Calculated properties

CaPdPb in P-62m, at the r2SCAN equilibrium geometry
functional: LAK + Boltzmann transport with a constant mean free path
remark: the same calculation in r2SCAN missed its lab check
weak-field ordinary Hall coefficient at 295 K with the magnetic field along the a axis: 2.93 ×10⁻¹⁰ m³/C
ordinary part of the weak-field Hall coefficient at 295 K for H//c (R_H < 0 if electron-like): 8.63 ×10⁻¹⁰ m³/C
295 K ordinary Hall coeff. (low field, avg. over directions, − for electrons, + for holes): 4.83 ×10⁻¹⁰ m³/C

MnP-type RhSb, r²SCAN geometry, b < a < c setting
functional: HSE06 + Boltzmann transport with a constant relaxation time
remark: the same calculation in r2SCAN missed its lab check on Hall coefficients for a constant mean free path; the mean Hall coefficient's sign depends on the scattering that is assumed
weak-field ordinary Hall coefficient at 295 K with the magnetic field along the a axis: 3.14 ×10⁻¹⁰ m³/C
normal Hall coefficient at 295 K (low field along b, negative for n-type conduction): -4.65 ×10⁻¹⁰ m³/C
ordinary part of the weak-field Hall coefficient at 295 K for H//c (R_H < 0 if electron-like): 6.04 ×10⁻¹⁰ m³/C
295 K ordinary Hall coeff. (low field, avg. over directions, − for electrons, + for holes): 1.51 ×10⁻¹⁰ m³/C

BaPd2P2 in P4/mmm, r2SCAN structure
functional: LAK + Boltzmann transport with a constant relaxation time
remark: the same calculation in r2SCAN missed its lab check on Hall coefficients for a constant mean free path; so anisotropic that a polycrystal's value can lie far from the mean
weak-field ordinary Hall coefficient at 295 K with the magnetic field along the a axis: 3.91 ×10⁻¹⁰ m³/C
ordinary part of the weak-field Hall coefficient at 295 K for H//c (R_H < 0 if electron-like): -0.613 ×10⁻¹⁰ m³/C
295 K ordinary Hall coeff. (low field, avg. over directions, − for electrons, + for holes): 2.40 ×10⁻¹⁰ m³/C

AgCdSb in F-43m, at the r2SCAN equilibrium geometry
functional: LAK + Boltzmann transport with a constant mean free path
remark: the same calculation in r2SCAN missed its lab check; without dispersion, so weakly bound layers or chains may lie too far apart; the mean Hall coefficient's sign depends on the scattering that is assumed
normal Hall coefficient at 295 K (low field, negative for n-type conduction): 0.889 ×10⁻¹⁰ m³/C

YPd3S4 in Pm-3n, at the r2SCAN equilibrium geometry
functional: PBEsol + Boltzmann transport with a constant relaxation time
remark: the same calculation in r2SCAN missed its lab check on Hall coefficients for a constant mean free path; the mean Hall coefficient's sign depends on the scattering that is assumed
normal Hall coefficient at 295 K (low field, negative for n-type conduction): -9.10 ×10⁻¹⁰ m³/C

rock salt YSb, at the r2SCAN equilibrium geometry
functional: r2SCAN + Boltzmann transport with a constant mean free path
remark: this method missed its lab check; without dispersion, so weakly bound layers or chains may lie too far apart; the mean Hall coefficient's sign depends on the scattering that is assumed; the bands' parts of the mean Hall coefficient nearly cancel, so unequal scattering could change even its sign
normal Hall coefficient at 295 K (low field, negative for n-type conduction): -11.1 ×10⁻¹⁰ m³/C

Zr3O in R-3c, at the r2SCAN equilibrium geometry
functional: r2SCAN+SOC + Boltzmann transport with a constant mean free path
remark: the same calculation in r2SCAN missed its lab check; a component's sign depends on the scattering that is assumed; so anisotropic that a polycrystal's value can lie far from the mean
weak-field ordinary Hall coefficient at 295 K with the magnetic field along the a axis: -6.67 ×10⁻¹⁰ m³/C
ordinary part of the weak-field Hall coefficient at 295 K for H//c (R_H < 0 if electron-like): -1.84 ×10⁻¹⁰ m³/C
295 K ordinary Hall coeff. (low field, avg. over directions, − for electrons, + for holes): -5.06 ×10⁻¹⁰ m³/C

Chevrel phase InMo6S8, at the r2SCAN equilibrium geometry
functional: r2SCAN + Boltzmann transport with a constant mean free path
remark: this method missed its lab check; the mean Hall coefficient's sign depends on the scattering that is assumed
weak-field ordinary Hall coefficient at 295 K with the magnetic field along the a axis: 1.45 ×10⁻¹⁰ m³/C
ordinary part of the weak-field Hall coefficient at 295 K for H//c (R_H < 0 if electron-like): 11.1 ×10⁻¹⁰ m³/C
295 K ordinary Hall coeff. (low field, avg. over directions, − for electrons, + for holes): 4.66 ×10⁻¹⁰ m³/C

D022 Al3Hf in I4/mmm, at the r2SCAN equilibrium geometry
functional: r2SCAN+SOC + Boltzmann transport with a constant mean free path
remark: the same calculation in r2SCAN missed its lab check; a component's sign depends on the scattering that is assumed
weak-field ordinary Hall coefficient at 295 K with the magnetic field along the a axis: 2.25 ×10⁻¹⁰ m³/C
ordinary part of the weak-field Hall coefficient at 295 K for H//c (R_H < 0 if electron-like): 2.66 ×10⁻¹⁰ m³/C
295 K ordinary Hall coeff. (low field, avg. over directions, − for electrons, + for holes): 2.39 ×10⁻¹⁰ m³/C

epsilon-ZrH2, at the r2SCAN equilibrium geometry
functional: r2SCAN+SOC + Boltzmann transport with a constant mean free path
remark: the same calculation in r2SCAN missed its lab check
weak-field ordinary Hall coefficient at 295 K with the magnetic field along the a axis: -1.23 ×10⁻¹⁰ m³/C
ordinary part of the weak-field Hall coefficient at 295 K for H//c (R_H < 0 if electron-like): -9.40 ×10⁻¹⁰ m³/C
295 K ordinary Hall coeff. (low field, avg. over directions, − for electrons, + for holes): -3.95 ×10⁻¹⁰ m³/C

SrNi3Ge2 in P6_3/mmc, at the r2SCAN equilibrium geometry
functional: LAK + Boltzmann transport with a constant mean free path
remark: the same calculation in r2SCAN missed its lab check; so anisotropic that a polycrystal's value can lie far from the mean
weak-field ordinary Hall coefficient at 295 K with the magnetic field along the a axis: 4.23 ×10⁻¹⁰ m³/C
ordinary part of the weak-field Hall coefficient at 295 K for H//c (R_H < 0 if electron-like): 0.516 ×10⁻¹⁰ m³/C
295 K ordinary Hall coeff. (low field, avg. over directions, − for electrons, + for holes): 2.99 ×10⁻¹⁰ m³/C

YPd5Al2 in I4/mmm, at the r2SCAN equilibrium geometry
functional: r2SCAN + Boltzmann transport with a constant mean free path
remark: this method missed its lab check; the mean Hall coefficient's sign depends on the scattering that is assumed; the bands' parts of the mean Hall coefficient nearly cancel, so unequal scattering could change even its sign; so anisotropic that a polycrystal's value can lie far from the mean
weak-field ordinary Hall coefficient at 295 K with the magnetic field along the a axis: 0.072 ×10⁻¹⁰ m³/C
ordinary part of the weak-field Hall coefficient at 295 K for H//c (R_H < 0 if electron-like): 2.17 ×10⁻¹⁰ m³/C
295 K ordinary Hall coeff. (low field, avg. over directions, − for electrons, + for holes): 0.771 ×10⁻¹⁰ m³/C

Hf3Cu4Si2 in P-62m, at the r2SCAN equilibrium geometry
functional: r2SCAN + Boltzmann transport with a constant mean free path
remark: this method missed its lab check; the mean Hall coefficient's sign depends on the scattering that is assumed; the bands' parts of the mean Hall coefficient nearly cancel, so unequal scattering could change even its sign
weak-field ordinary Hall coefficient at 295 K with the magnetic field along the a axis: -5.77 ×10⁻¹⁰ m³/C
ordinary part of the weak-field Hall coefficient at 295 K for H//c (R_H < 0 if electron-like): 6.36 ×10⁻¹⁰ m³/C
295 K ordinary Hall coeff. (low field, avg. over directions, − for electrons, + for holes): -1.73 ×10⁻¹⁰ m³/C

LaAlSi2 in P-3m1, r2SCAN structure
functional: PBEsol + Boltzmann transport with a constant relaxation time
remark: the same calculation in r2SCAN missed its lab check on Hall coefficients for a constant mean free path; so anisotropic that a polycrystal's value can lie far from the mean
weak-field ordinary Hall coefficient at 295 K with the magnetic field along the a axis: -2.43 ×10⁻¹⁰ m³/C
ordinary part of the weak-field Hall coefficient at 295 K for H//c (R_H < 0 if electron-like): -6.19 ×10⁻¹⁰ m³/C
295 K ordinary Hall coeff. (low field, avg. over directions, − for electrons, + for holes): -3.68 ×10⁻¹⁰ m³/C

LaPdO3 in Pnma, r2SCAN structure, axes c < a < b
functional: r2SCAN + Boltzmann transport with a constant mean free path
remark: this method missed its lab check; the mean Hall coefficient's sign depends on the scattering that is assumed; the bands' parts of the mean Hall coefficient nearly cancel, so unequal scattering could change even its sign; so anisotropic that a polycrystal's value can lie far from the mean
weak-field ordinary Hall coefficient at 295 K with the magnetic field along the a axis: -2.19 ×10⁻¹⁰ m³/C
normal Hall coefficient at 295 K (low field along b, negative for n-type conduction): 2.08 ×10⁻¹⁰ m³/C
ordinary part of the weak-field Hall coefficient at 295 K for H//c (R_H < 0 if electron-like): -1.91 ×10⁻¹⁰ m³/C
295 K ordinary Hall coeff. (low field, avg. over directions, − for electrons, + for holes): -0.673 ×10⁻¹⁰ m³/C

LaAg3Al2 in P6/mmm, at the r2SCAN equilibrium geometry
functional: PBEsol + Boltzmann transport with a constant mean free path
remark: the same calculation in r2SCAN missed its lab check
weak-field ordinary Hall coefficient at 295 K with the magnetic field along the a axis: 1.40 ×10⁻¹⁰ m³/C
ordinary part of the weak-field Hall coefficient at 295 K for H//c (R_H < 0 if electron-like): 3.53 ×10⁻¹⁰ m³/C
295 K ordinary Hall coeff. (low field, avg. over directions, − for electrons, + for holes): 2.11 ×10⁻¹⁰ m³/C

Lu3Ni7B2 in P6_3/mmc, at the r2SCAN equilibrium geometry
functional: r2SCAN+SOC + Boltzmann transport with a constant mean free path
remark: the same calculation in r2SCAN missed its lab check
weak-field ordinary Hall coefficient at 295 K with the magnetic field along the a axis: -3.61 ×10⁻¹⁰ m³/C
ordinary part of the weak-field Hall coefficient at 295 K for H//c (R_H < 0 if electron-like): -0.212 ×10⁻¹⁰ m³/C
295 K ordinary Hall coeff. (low field, avg. over directions, − for electrons, + for holes): -2.48 ×10⁻¹⁰ m³/C

Heusler LiPd2Ge in Fm-3m, r2SCAN structure
functional: r2SCAN+SOC + Boltzmann transport with a constant mean free path
remark: the same calculation in r2SCAN missed its lab check; the lattice has imaginary phonons at 295 K in one or more functionals
normal Hall coefficient at 295 K (low field, negative for n-type conduction): 0.010 ×10⁻¹⁰ m³/C

Heusler YAu2In, at the r2SCAN equilibrium geometry
functional: r2SCAN+SOC + Boltzmann transport with a constant relaxation time
remark: the same calculation in r2SCAN missed its lab check on Hall coefficients for a constant mean free path; the mean Hall coefficient's sign depends on the scattering that is assumed
normal Hall coefficient at 295 K (low field, negative for n-type conduction): -1.12 ×10⁻¹⁰ m³/C

Ni5Al3 in Cmmm, r2SCAN-relaxed structure, c < a < b
functional: r2SCAN + Boltzmann transport with a constant mean free path
remark: this method missed its lab check
weak-field ordinary Hall coefficient at 295 K with the magnetic field along the a axis: -2.88 ×10⁻¹⁰ m³/C
normal Hall coefficient at 295 K (low field along b, negative for n-type conduction): -3.66 ×10⁻¹⁰ m³/C
ordinary part of the weak-field Hall coefficient at 295 K for H//c (R_H < 0 if electron-like): -2.40 ×10⁻¹⁰ m³/C
295 K ordinary Hall coeff. (low field, avg. over directions, − for electrons, + for holes): -2.98 ×10⁻¹⁰ m³/C

AlB2-type ZrB2 in P6/mmm, r2SCAN structure
functional: r2SCAN + Boltzmann transport with a constant relaxation time
remark: this method missed its lab check on Hall coefficients for a constant mean free path
weak-field ordinary Hall coefficient at 295 K with the magnetic field along the a axis: -22.8 ×10⁻¹⁰ m³/C
ordinary part of the weak-field Hall coefficient at 295 K for H//c (R_H < 0 if electron-like): -13.7 ×10⁻¹⁰ m³/C
295 K ordinary Hall coeff. (low field, avg. over directions, − for electrons, + for holes): -19.8 ×10⁻¹⁰ m³/C

L12 Cu3Au in Pm-3m
functional: RPBE + Boltzmann transport with electron-phonon scattering
remark: the same calculation in r2SCAN missed its lab check on Hall coefficients for a constant mean free path
normal Hall coefficient at 295 K (low field, negative for n-type conduction): 0.440 ×10⁻¹⁰ m³/C
phonon-limited Hall mobility μ_H at 295 K: 13 cm² V⁻¹ s⁻¹

CaRu2As2 in I4/mmm, r2SCAN structure
functional: LAK + Boltzmann transport with a constant relaxation time
remark: the same calculation in r2SCAN missed its lab check on Hall coefficients for a constant mean free path
weak-field ordinary Hall coefficient at 295 K with the magnetic field along the a axis: 3.94 ×10⁻¹⁰ m³/C
ordinary part of the weak-field Hall coefficient at 295 K for H//c (R_H < 0 if electron-like): -1.98 ×10⁻¹⁰ m³/C
295 K ordinary Hall coeff. (low field, avg. over directions, − for electrons, + for holes): 1.97 ×10⁻¹⁰ m³/C

NbNi3 in Pmmn, r2SCAN structure, axes a < c < b
functional: r2SCAN+SOC + Boltzmann transport with a constant mean free path
remark: the same calculation in r2SCAN missed its lab check; a component's sign depends on the scattering that is assumed; so anisotropic that a polycrystal's value can lie far from the mean
weak-field ordinary Hall coefficient at 295 K with the magnetic field along the a axis: 2.20 ×10⁻¹⁰ m³/C
normal Hall coefficient at 295 K (low field along b, negative for n-type conduction): 3.72 ×10⁻¹⁰ m³/C
ordinary part of the weak-field Hall coefficient at 295 K for H//c (R_H < 0 if electron-like): -0.170 ×10⁻¹⁰ m³/C
295 K ordinary Hall coeff. (low field, avg. over directions, − for electrons, + for holes): 1.92 ×10⁻¹⁰ m³/C

La7Pd3 in P6_3mc, at the r2SCAN equilibrium geometry
functional: r2SCAN+SOC + Boltzmann transport with a constant mean free path
remark: the same calculation in r2SCAN missed its lab check
weak-field ordinary Hall coefficient at 295 K with the magnetic field along the a axis: 3.66 ×10⁻¹⁰ m³/C
ordinary part of the weak-field Hall coefficient at 295 K for H//c (R_H < 0 if electron-like): -14.0 ×10⁻¹⁰ m³/C
295 K ordinary Hall coeff. (low field, avg. over directions, − for electrons, + for holes): -2.23 ×10⁻¹⁰ m³/C

Pt3Ga in P4/mbm, r2SCAN structure
functional: r2SCAN + Boltzmann transport with a constant relaxation time
remark: this method missed its lab check on Hall coefficients for a constant mean free path; the mean Hall coefficient's sign depends on the scattering that is assumed
weak-field ordinary Hall coefficient at 295 K with the magnetic field along the a axis: 0.809 ×10⁻¹⁰ m³/C
ordinary part of the weak-field Hall coefficient at 295 K for H//c (R_H < 0 if electron-like): 2.77 ×10⁻¹⁰ m³/C
295 K ordinary Hall coeff. (low field, avg. over directions, − for electrons, + for holes): 1.46 ×10⁻¹⁰ m³/C

HfGa2 in I4_1/amd, at the r2SCAN equilibrium geometry
functional: LAK + Boltzmann transport with a constant relaxation time
remark: the same calculation in r2SCAN missed its lab check on Hall coefficients for a constant mean free path; a component's sign depends on the scattering that is assumed
weak-field ordinary Hall coefficient at 295 K with the magnetic field along the a axis: 1.31 ×10⁻¹⁰ m³/C
ordinary part of the weak-field Hall coefficient at 295 K for H//c (R_H < 0 if electron-like): -1.29 ×10⁻¹⁰ m³/C
295 K ordinary Hall coeff. (low field, avg. over directions, − for electrons, + for holes): 0.441 ×10⁻¹⁰ m³/C

BaPt2Ga2 in P2_1/c, r²SCAN geometry, b < c < a setting
functional: r2SCAN+SOC + Boltzmann transport with a constant relaxation time
remark: the same calculation in r2SCAN missed its lab check on Hall coefficients for a constant mean free path; a component's sign depends on the scattering that is assumed; so anisotropic that a polycrystal's value can lie far from the mean
295 K ordinary Hall coeff. (low field, avg. over directions, − for electrons, + for holes): 6.55 ×10⁻¹⁰ m³/C

Hg in P6/mmm, at the r2SCAN equilibrium geometry
functional: HSE06 + Boltzmann transport with a constant relaxation time
remark: the same calculation in r2SCAN missed its lab check on Hall coefficients for a constant mean free path; the lattice has imaginary phonons at 295 K in one or more functionals
weak-field ordinary Hall coefficient at 295 K with the magnetic field along the a axis: -5.62 ×10⁻¹⁰ m³/C
ordinary part of the weak-field Hall coefficient at 295 K for H//c (R_H < 0 if electron-like): -5.42 ×10⁻¹⁰ m³/C
295 K ordinary Hall coeff. (low field, avg. over directions, − for electrons, + for holes): -5.55 ×10⁻¹⁰ m³/C

B2 MgAu
functional: PBEsol + Boltzmann transport with electron-phonon scattering
remark: the same calculation in r2SCAN missed its lab check on Hall coefficients for a constant mean free path
normal Hall coefficient at 295 K (low field, negative for n-type conduction): -0.315 ×10⁻¹⁰ m³/C
phonon-limited Hall mobility μ_H at 295 K: 5.6 cm² V⁻¹ s⁻¹

YCu2Sn2 in P4/nmm, r2SCAN structure
functional: HSE06 + Boltzmann transport with a constant relaxation time
remark: the same calculation in r2SCAN missed its lab check on Hall coefficients for a constant mean free path
weak-field ordinary Hall coefficient at 295 K with the magnetic field along the a axis: 0.951 ×10⁻¹⁰ m³/C
ordinary part of the weak-field Hall coefficient at 295 K for H//c (R_H < 0 if electron-like): 1.25 ×10⁻¹⁰ m³/C
295 K ordinary Hall coeff. (low field, avg. over directions, − for electrons, + for holes): 1.05 ×10⁻¹⁰ m³/C

Y4PdGa12 in Im-3m, at the r2SCAN equilibrium geometry
functional: PBEsol + Boltzmann transport with a constant relaxation time
remark: the same calculation in r2SCAN missed its lab check on Hall coefficients for a constant mean free path
normal Hall coefficient at 295 K (low field, negative for n-type conduction): 3.43 ×10⁻¹⁰ m³/C